{"formula": "Ge(001)-(2×1) with no spectator adsorbates around the reaction site", "case": "reaction Al(CH3)2* → AlCH3* + CH3* (decomposition of an adsorbed fragment; the group's CH3 moves to a surface Ge atom that is three or more bonds from its site, and its Al atom bonds to a surface Ge atom that is bonded to its site) at neighbouring atoms of two dimers in one row (Ge-Al(CH3)2 and Ge-CH3), periodic surface cell, 2.56 nm²", "xc": "RPBE//r2SCAN+rVV10", "remark": "r2SCAN+rVV10 missed its lab check on barriers; a higher saddle may lie on the way; may be too high, as neighbouring dimers tilt alike at a saddle; the surface rearranged as it relaxed", "activation energy from an intermediate [eV]": 0.67, "reverse activation energy from an intermediate [eV]": 0.66}
{"formula": "amorphous SiO2 terminated with free OH groups at 1.4 per nm²", "case": "etch step (*O)2Si(OH)2 + H2O(g) → (*O)Si(OH)3 + *OH (H2O breaking the Si-O back bond, with a neighbouring group of the surface as the proton's relay; once the site has reacted with 1 H2O), at the Si atom initially coordinated to four O atoms at 1.61, 1.62, 1.63 and 1.63 Å, breaking the 1.63 Å bond, 1.45 nm² supercell", "xc": "HSE06-D3(BJ)//r2SCAN+rVV10 with a ωB97M-V cluster correction", "remark": "r2SCAN+rVV10 missed its lab check on barriers; one patch of a glass that a learned potential made; one site of one small amorphous model; the surface is metastable, as it has a lower form", "intrinsic activation barrier (referenced to the adsorbed reactants) [eV]": 2.67, "TS energy relative to isolated reactants [eV]": 2.09, "ΔE‡_rev [eV]": 2.25}
{"formula": "(0001)-oriented α-Al2O3 with a hydroxylated surface, 15.3 bridge-bonded OH per nm²", "case": "reaction O-H* + Cu(dmap)2 → O-Cu(dmap)* + Hdmap (first ligand exchange; dmap = 1-dimethylamino-2-propoxo), periodic surface cell, 1.37 nm²", "xc": "RPBE//r2SCAN+rVV10", "remark": "r2SCAN+rVV10 missed its lab check on barriers; a higher saddle may lie on the way", "transition-state energy relative to the adsorbed state [eV]": 0.97, "ETS relative to separated reactants [eV]": 1.68, "backward barrier from the adsorbed products [eV]": 0.10, "overall activation energy, largest rise from any state to a later one, with desorption included [eV]": 1.68}
{"formula": "(0001)-oriented β-Si3N4 covered by OH and NH species at respective areal densities of 6.0 and 6.0 per nm²", "case": "etch step (*N)2Si(OH)2 + H2O(g) → (*N)Si(OH)3 + *NH (H2O breaking the Si-N back bond; once the site has reacted with 1 H2O; the site also has a dative bond to *NH2), supercell cross-section 1.50 nm²", "xc": "HSE06-D3(BJ)//r2SCAN+rVV10 with a CCSD(T) cluster correction", "remark": "r2SCAN+rVV10 missed its lab check on barriers; a higher saddle may lie on the way; includes the relief of any strain from the step before; the surface is metastable, as it has a lower form", "intrinsic activation barrier (referenced to the adsorbed reactants) [eV]": 1.33, "TS energy relative to isolated reactants [eV]": 0.64}
{"formula": "hydrogen-terminated silicon (110) with one Si-H bond per top-layer atom", "case": "etch step (*Si)(*SiH)2Si(CH3) + HF(g) → (*Si)(*SiH)SiF(CH3) + *SiH2 (HF breaking the Si-Si chain bond), supercell cross-section 1.25 nm²", "xc": "HSE06-D3(BJ)//r2SCAN+rVV10", "remark": "r2SCAN+rVV10 missed its lab check on barriers", "intrinsic activation barrier (referenced to the adsorbed reactants) [eV]": 2.24, "TS energy relative to isolated reactants [eV]": 2.07, "ΔE‡_rev [eV]": 1.70}
{"formula": "hydroxylated (0001) slab of hexagonal La2O3 bearing 10.0 OH per square nanometer of surface", "case": "reaction O-H* + O-Zr(NEtMe)3* → (O)2Zr(NEtMe)2* + HNEtMe (later ligand exchange; following O-H* + Zr(NEtMe)4 → O-Zr(NEtMe)3* + HNEtMe; the grafted Zr is bonded to one O and one OH of the surface), periodic surface cell, 1.20 nm²", "xc": "rev-vdW-DF2//r2SCAN+rVV10", "remark": "r2SCAN+rVV10 missed its lab check on barriers", "forward activation energy [eV]": 0.28, "backward barrier from the adsorbed products [eV]": 0.77, "overall activation energy, largest rise from any state to a later one, with desorption included [eV]": 0.68}